formula & space group & case & theory & remark & result \\
\hline
sodium scandium hafnium oxide NaScHf2O6 & Pmm2, orthorhombic & at 1.5 GPa & PBEsol & doubtful & shortest distance from Hf to its first shell of neighbours 1.967 Å \\
hafnium zirconium vanadium nitride Hf2Zr3VN6 & C2, monoclinic & - & r2SCAN & - & shortest distance from Hf to its first shell of neighbours 2.203 Å; longest distance from Hf to its first shell of neighbours 2.246 Å \\
Pb3ZrHfSnO9 & Pm & - & PBEsol & - & shortest distance from Hf to its first shell of neighbours 1.990 Å; longest distance from Hf to its first shell of neighbours 2.180 Å \\
hafnium zirconium selenide HfZrSe4 & C2/m, monoclinic & - & PBE+D3(BJ) & - & shortest distance from Hf to its first shell of neighbours 2.667 Å; longest distance from Hf to its first shell of neighbours 2.671 Å \\
hafnium zirconium nitride HfZr5N6 & C2/m, monoclinic & - & r2SCAN & - & shortest distance from Hf to its first shell of neighbours 2.246 Å; longest distance from Hf to its first shell of neighbours 2.247 Å \\
hafnium zirconium titanium oxide Hf2ZrTiO8 & C2/m, monoclinic & - & PBE & - & shortest distance from Hf to its first shell of neighbours 2.066 Å; longest distance from Hf to its first shell of neighbours 2.101 Å \\
hafnium tin oxide HfSn3O8 & P2/m, monoclinic & - & PBEsol & - & shortest distance from Hf to its first shell of neighbours 2.070 Å; longest distance from Hf to its first shell of neighbours 2.079 Å \\
hafnium zirconium oxide Hf3ZrO8 & P-42m, tetragonal & +2% biaxial strain in the (001) plane & PBEsol & doubtful & shortest distance from Hf to its first shell of neighbours 2.061 Å \\